rhombohedral KY4Bi2Te3 (space group R-3m, No. 166) was studied in r2SCAN+rVV10, where its bulk modulus B equals 46 GPa.
Ge3SiO4Se4 (space group P-4) was studied in r²SCAN, where its bulk modulus B equals 35 GPa.
Within r²SCAN, In5Te4Br (space group I4/mmm) is found to have a bulk modulus B of 34 GPa.
Within r2SCAN+rVV10, GeSi3 (space group R3m) is found to have a bulk modulus B of 93 GPa.
Within r²SCAN, tetragonal LaZnAl3 (space group I4mm, No. 107) is found to have a bulk modulus B of 77 GPa.
trigonal V4Be2C5 (space group P-3m1, No. 164) was studied in r²SCAN, where its bulk modulus B equals 290 GPa.
Within r²SCAN, cubic CaMg3O4 (space group Pm-3m, No. 221) is found to have a bulk modulus B of 148 GPa.
orthorhombic TbNiC2 (space group Amm2, No. 38) was studied in r²SCAN, where its bulk modulus B equals 169 GPa.
trigonal Rb2BaCu (space group P-3m1, No. 164) was studied in LDA, where its bulk modulus B equals 8 GPa.
Within r²SCAN, hexagonal ThNiPb (space group P63mc, No. 186) is found to have a bulk modulus B of 96 GPa.
Within r²SCAN, Na6LiSc14As7S14 (space group R-3) is found to have a bulk modulus B of 62 GPa.
Within r²SCAN, Ba3Si4H2 (space group C2/c) is found to have a bulk modulus B of 34 GPa.